DFT results

Task: estimate the r²SCAN on r²SCAN+rVV10 geometries result for a surface C atom (bonded to 2 H, and to 2 O of the adsorbate; 0.7 Å below the adsorbate-free surface's top heavy atom) beside reacted O3 (split into CH3O (with CH3 from the slab, with no bond to the surface) and O2 (on C and Si)) on amorphous SiO2 surface with Si-CH3 species at an areal density of 4.1 nm⁻² (coverage 0.69 per nm²) (remark: one small patch, and a learned potential made the glass; other products may be lower).
Answer: ground-state Bader charge of C 1.02 e and QTAIM charge of C in the presence of the core hole, including the hole's charge -0.04 e